First-principles data

| formula | symmetry | case | theory | remark | electron affinity [eV] |
|---|---|---|---|---|---|
| orthorhombic NbSiC2 | Pmn21 | (100) facet, thickness t = 6.3 Å | HISS | - | 4.12 |
| rhombohedral thorium nitride fluoride | R-3m | (10-10) facet, thickness t = 5.7 Å | r2SCAN | - | 2.86 |
| triclinic ordered In0.5Al0.5Se | P-1 | (010) facet, thickness t = 10.1 Å | PBEsol | - | 3.99 |
| monoclinic lutetium bismuth oxide LuBiO4 | P2/c | (001) facet, thickness t = 8.1 Å | HISS | - | 5.96 |
| monoclinic Bi2SO6 | C2/c | (001) facet, thickness t = 11.7 Å | HISS | - | 2.08 |
| CdO | - | (110) film, about 11 Å thick, with Mg for the outermost Cd | HSE03 | - | 3.89 |
| tetragonal CuAg2PS4 | I-4 | (100) facet, thickness t = 13.8 Å | HSE03 | - | 3.90 |
| monoclinic Pb6Se5Te | C2/m | (010) facet, thickness t = 19.6 Å | GAM | - | 3.95 |
| rhombohedral bismuth gallium oxide BiGaO3 | R-3 | (11-20) facet, thickness t = 10.3 Å | LDA | - | 3.48 |
| monoclinic Sr2SbSnP | P21/m | (010) facet, thickness t = 13.2 Å | optB88-vdW | - | 3.58 |
| tetragonal ordered Cd0.6Zn0.4Se0.2Te0.8 | I-4m2 | (100) facet, thickness t = 8.8 Å | r2SCAN | - | 3.76 |
| monoclinic hafnium tin oxide HfSnO4 | P2/c | (010) facet, thickness t = 11.5 Å | PBEsol | - | 4.48 |
| tetragonal ordered CdS0.5Se0.5 | I-42d | (110) facet, thickness t = 4.2 Å | vdW-DF-cx | - | 3.69 |
| zirconium titanium selenide Zr2TiSe6 | - | sheet | HISS | - | 5.09 |
| MgAg2GeS4 | I-4 | (100) surface, 11.3 Å film | HISS | - | 4.34 |
| GdSI | - | phosphorus on the sulfur site in a sheet, site fraction 1/12 | HSE06 | doubtful | 6.07 |
| tetragonal ordered HgSe0.2Te0.8 | I-4 | (100) facet, thickness t = 10.2 Å | PBEsol | - | 4.18 |
| hexagonal Ca3STe2 | P63/mmc | (10-10) facet, thickness t = 7.3 Å | r2SCAN | doubtful: the cells may differ in a second way, such as a distortion that only some of them made, so their differences needn't come from the stated change | 3.24 |
| monoclinic sodium thallium arsenide Na2TlAs | P21/m | (010) facet, thickness t = 11.3 Å | optPBE-vdW | - | 3.10 |
| rhombohedral ordered GaP0.5As0.5 | R-3m | (11-20) facet, thickness t = 9.8 Å | LDA | - | 4.38 |
| hexagonal lutetium copper silicide LuCuSi | P63/mmc | (11-20) facet, thickness t = 4.1 Å | HSE06 | - | 3.60 |
| monoclinic tantalum selenide Ta2Se3 | P21/m | (010) facet, thickness t = 10.1 Å | r2SCAN | - | 4.45 |
| rhombohedral palladium rhodium selenide PdRhSe3 | R-3 | (10-10) facet, thickness t = 3.7 Å | HSE06 | - | 4.77 |
| monoclinic potassium thorium gold telluride K2ThAu2Te4 | C2/m | (100) facet, thickness t = 8.1 Å | MS-B86bl | - | 3.54 |